Within DFT-HSE06, PtMgIn in F-43m (remark: doubtful) is found to have an energy relative to the composition-weighted average of PtIn2 and PtMg2 in their Fm-3m forms of -38.09 meV/atom.